When the sublimation 1/2 Hf2(C6H15NSi)2(NMe2)4(s) → HfC10H27N3Si(g) (C6H15NSi has SMILES CC(C)(C)[Si](C)(C)[N-2]) (molecular crystal, space group P21/c, 2 formula units per primitive cell) is calculated with rev-vdW-DF2 (remark: this method missed its lab check on differences between like compounds; probably too high, as the crystal has no thermal expansion or disorder), the ΔS_sub(298 K, 1 bar) is 253 J/(mol K).
We ran rev-vdW-DF2 on the reaction Co(EtCp)2* → Co(cyclo[C(CHCH3)CHCHCHCH])(EtCp)* + H* on Si-terminated CoSi2(111) precovered with 2.7 N(CH3)2 per nm² (1.49 nm² cell) and found that its C–H distance in the transition state, breaking bond is 1.62 Å, its imaginary frequency of the transition state (magnitude, rigid slab) is 1079 cm^-1, its net adsorbate charge at the transition state from Bader analysis is 0.01 e and its ΔZPE‡ (forward) is -0.17 eV.
When an ordered monolayer of the carboxylic acid C8H8O2 (R-COOH → RCOO* + ½ H2, R = benzyl) on adsorbate-free Cu(100) surface (3.94 molecules per nm², 2 per cell) is calculated with rev-vdW-DF2 (remark: this kind of calculation missed its lab check; such changes were mostly too negative), the work function change upon coating is -0.63 eV.
When Mn on Nb's site in NbN in P-6m2 is calculated with DFT-r2SCAN, the partial charge on manganese from Bader analysis is 0.97 e, the μ(Mn) is 3.38 μ_B, the Ω_rel is -2.3 Å³, the d_min(Mn-N) is 2.28 Å and the d_min(Mn-Nb) is 2.83 Å.